First-principles data

Crystal & Case & Method & Remark & Quadrupole coupling C_Q of ⁷¹Ga [MHz] & Field-gradient asymmetry η \\
\hline
amorphous InGaO_x (In/Ga = 1/5) & Ga atom (bonded to 4 O at 1.85 to 1.89 Å), defect-free, quenched sample 6 & DFT (r2SCAN) & such values missed their lab check; a learned potential made the glass & 23.9 & 0.77 \\
amorphous GaZnO_x (Ga/Zn = 5/1) & Ga atom (bonded to 5 O; to 4 O without the defect; 3.10 Å from the defect) at an O vacancy with one H 2.9 Å away (charge -1; as H on metal; the missing O was bonded to 3 Ga; the metals nearest to the vacant site are Ga at 1.6 Å, Ga at 1.6 Å, Ga at 2.1 Å, Ga at 3.4 Å and Ga at 3.4 Å) & DFT (r2SCAN) & such values missed their lab check; a learned potential made the glass; metals trap two of the electrons & -13.0 & 0.89 \\